[GGA-PBE] vanadium tantalum niobium oxide (V2TaNbO8) in C2/m: formation enthalpy = -2.55 eV atom⁻¹
[GLLB-SC] cadmium mercury zinc telluride (CdHgZn3Te5) in Cm: hole conductivity effective mass (directional harmonic mean) = 0.172 m_e
[SevenNet-0 (machine-learned potential)] titanium molybdenum tin telluride (TiMo2SnTe8) in C2/m (remark: without LO-TO splitting): highest phonon wavenumber at q = 0 (without LO–TO splitting) = 183 cm⁻¹
[GGA-PBE] V2S5 in Pmmn: ρ_calc = 2.183 g/cm^3, average nearest-neighbor distance = 2.141 Å, a-axis lattice constant = 4.323 Å, lattice constant b = 13.93 Å, unit-cell parameter c = 6.626 Å, closest interatomic contact involving vanadium = 2.013 Å [lab value: V2S5 (phase not stated): density 3 g/cm³ (specific gravity)]